First-principles data

PET-OMat-S (machine-learned potential) run on trigonal ordered Sc0.25In0.25Al0.5N in P3m1, (11-20) face, slab thickness = 8.3 Å finished: surface energy = 1.33 J/m2
GGA-PBEsol run on monoclinic Ca2Rh2Sb in C2/c, (100) face, slab thickness = 9.6 Å finished: surface energy = 1.22 J/m2
r²SCAN run on rhombohedral Au4In2Sb in R-3m, (11-20) face, slab thickness = 5.4 Å finished: surface energy = 0.60 J/m2
r2SCAN+rVV10 run on Sr6S5Se in C2/m, (010) surface, 6.4 Å film finished: surface energy = 1.11 J/m2
r²SCAN run on Heusler ThAu2In, (110) face, slab thickness = 12.5 Å finished: surface energy = 1.05 J/m2
GGA-PBEsol run on alpha-osmium tetraphosphide, (010) face, slab thickness = 9.3 Å finished: surface energy = 1.73 J/m2
GGA-PBEsol run on monoclinic Ca2Cu2Sn in C2/c, (010) face, slab thickness = 8.4 Å finished: surface energy = 0.89 J/m2
GGA-PBEsol run on tetragonal PtNi5 in P4/mmm, (110) face, slab thickness = 3.6 Å finished: surface energy = 2.46 J/m2